First-principles data

tetragonal YZrGe(100) surface [I4/mmm, #139], thickness t = 8.2 Å | DFT-HSE06 (remark: doubtful: it includes the strain energy of another functional's geometry) | surface formation energy 1.53 J m-2
tetragonal VAu3(110) surface [P4/nmm, #129], thickness t = 11.0 Å | DFT-HSE06 (remark: doubtful: it includes the strain energy of another functional's geometry) | surface formation energy 1.15 J m-2